## Rh$_{2}$CaGe$_{2}$ (space group I4/mmm)
DFT-LDA results
density: 7.62 g/cm³
energy above competing phases: -94 meV/atom
states at Fermi level: 0.29 per eV per atom

## WPb$_{2}$O$_{5}$ (space group C2/m)
r2SCAN+U results
density: 7.98 g/cm³
energy above competing phases: 9 meV/atom